Computed values

Formula, Space group, Functional, Result
HgBaTe2, I4_1/amd, "r2SCAN+rVV10 with independent particles and HSE06's gap, at long wavelengths", long-wave birefringence by independent particles 0.518; long-wave refractive index by independent particles 2.82
CuYBaTe3, Cmcm, r2SCAN+rVV10, computed band gap 0.8 eV